Calculated properties

MgPd$_5$Sn (P4/mmm, tetragonal) by r2SCAN → energy of formation -0.47 eV per atom
H$_6$LiMnTl$_2$ (P-3m1, trigonal) by HSE12s (remark: doubtful) → theoretical band gap 1.26 eV